- HfSi2 (Cmcm), free-standing 0.55 nm thick (001) film, 3 atomic layers, 300 K, current along [100]: RPBE on rescaled r²SCAN geometries (remark: not checked against measurements) ballistic conductance per width (Fermi level shifted by -0.2 eV) 4.69 G₀/nm, ballistic conductance per width (Fermi level shifted by -0.1 eV) 4.95 G₀/nm, ballistic conductance per width (Fermi level shifted by +0.1 eV) 5.73 G₀/nm, ballistic conductance per width (Fermi level shifted by +0.2 eV) 5.48 G₀/nm